First-principles data

According to DFT-LDA, Heusler HfRu2Sn has a DOS within ~0.2 eV of E_F of 0.111 states/eV per atom.
According to DFT (PBEsol), orthorhombic NiGe ((010)-plane biaxial strain: +1.6%, cell clamped out of plane) has a DOS within ~0.2 eV of E_F of 0.322 states/eV per atom, a strain energy of 6.356 meV/atom and a mean in-plane stress (negative in compression) of 4.658 GPa.
According to HSE06 hybrid DFT, hexagonal Ba2Zn2SiPb [P-6m2] has a DOS within ~0.2 eV of E_F of 0.237 states/eV per atom, a polycrystalline shear modulus in the Voigt-Reuss-Hill approximation of 26.32 GPa, a Young's modulus (Voigt–Reuss–Hill average) of 64.53 GPa, a second-order elastic constant C11 of 83.49 GPa, a second-order elastic constant C12 of 23.51 GPa and a second-order elastic constant C13 of 23.43 GPa.
According to HSEsol, cubic PtPdSi [F-43m] has a DOS within ~0.2 eV of E_F of 0.370 states/eV per atom and a mean magnitude of the group velocity on the Fermi surface of 7.551 10⁵ m/s.
At the DFT-LDA level, rhombohedral Ag2Zn3 [R-3m] shows a DOS within ~0.2 eV of E_F of 0.225 states/eV per atom.
At the rev-vdW-DF2 level, rhombohedral CuAlTe2 [R3m] (under uniaxial strain of +4.5% in the [1-100] direction) shows a DOS within ~0.2 eV of E_F of 0.121 states/eV per atom, a strain energy of 8.625 meV/atom and a uniaxial stress (+ tensile, − compressive) of 2.289 GPa.
According to HSE06 hybrid DFT, monoclinic MoAs2 [C2/m] (under uniaxial strain of +4.5% in the [001] direction, other dimensions fixed) has a DOS within ~0.2 eV of E_F of 0.120 states/eV per atom, a strain energy of 29.30 meV/atom and a uniaxial stress (+ tensile, − compressive) of 12.27 GPa.
According to DFT-LDA, trigonal Hf6N2O [P-31m] has a DOS within ~0.2 eV of E_F of 0.683 states/eV per atom.
At the DFT (PBEsol) level, cubic Ti2MoPt [Fm-3m] shows a DOS within ~0.2 eV of E_F of 0.413 states/eV per atom and a mean magnitude of the group velocity on the Fermi surface of 3.228 10⁵ m/s.
According to BLYP, AlB2-type CaSi2 [P6/mmm] has a DOS within ~0.2 eV of E_F of 0.560 states/eV per atom and a mean magnitude of the group velocity on the Fermi surface of 6.537 10⁵ m/s.
At the HSE06 hybrid DFT level, Ti2AuAg3 [P4mm] (on the lattice of Sc2AuAg3) shows a DOS within ~0.2 eV of E_F of 0.351 states/eV per atom, a spin polarization near the Fermi level of 8.99 % and a maximum site-projected spin moment of 0.973 Bohr magnetons.
According to optB88-vdW, hexagonal NiB2 [P6_3/mmc] has a DOS within ~0.2 eV of E_F of 0.450 states/eV per atom.
According to r2SCAN meta-GGA, tetragonal Nb2Ti2GeSi [P4mm] has a DOS within ~0.2 eV of E_F of 0.594 states/eV per atom.
According to r²SCAN+D3(BJ)-ATM, orthorhombic WPt2Cu [Pmmm] has a DOS within ~0.2 eV of E_F of 0.620 states/eV per atom and a mean magnitude of the group velocity on the Fermi surface of 5.153 10⁵ m/s.
At the SCAN+rVV10 level, Hf2OSe [P63/mmc] shows a DOS within ~0.2 eV of E_F of 0.253 states/eV per atom.
At the DFT (PBEsol) level, orthorhombic Cu2Si [Immm] shows a DOS within ~0.2 eV of E_F of 0.267 states/eV per atom, a mean magnitude of the group velocity on the Fermi surface of 8.417 10⁵ m/s, a polycrystalline shear modulus in the Voigt-Reuss-Hill approximation of 50.45 GPa, a Young's modulus (Voigt–Reuss–Hill average) of 136.3 GPa, a Poisson's ratio (Hill) of 0.351 and a polycrystalline longitudinal elastic wave velocity v_l of 5.517 km s⁻¹.